First-principles data

| formula | symmetry | system | functional | remark | result | experiment |
|---|---|---|---|---|---|---|
| SrSi4O9 | C2 | - | evGW@r²SCAN | - | calculated band gap Eg 8.24 eV | - |
| Cd1 Se1 Te2 Zn2 | P2 | +2.4% [010] uniaxial strain, lateral dimensions fixed | PET-OMAD-S (machine-learned potential) | - | total energy per atom referenced to zero strain 4.122 meV/atom; uniaxial stress σ (positive in tension) 2.141 GPa | - |
| Cd2Hg2ZnS5 | Cm | - | HSE06 hybrid DFT | - | CBM effective mass 0.13 mₑ | - |
| VAgSi2 | P4/mmm | - | r²SCAN+D3(BJ)-ATM | - | atomic volume 14.5 Å³ per atom | - |
| Al3 In1 P3 Sb1 | P3m1 | - | r2SCAN meta-GGA | doubtful | CBM effective mass 0.35 mₑ | - |
| As1 Ca2 N8 P3 | P1 | - | DFT (PBEsol) | - | CBM effective mass 0.98 mₑ | - |
| Ag1 Cu1 Ga1 In1 Te4 | I-4 | - | r2SCAN meta-GGA | without LO-TO splitting | ω_max(Γ) 199 cm-1 | - |
| chalcopyrite CdSiAs2 | I-42d | - | SCAN+rVV10 | - | ΔHf -0.15 eV atom⁻¹ | formation enthalpy -74.5 kJ/mol |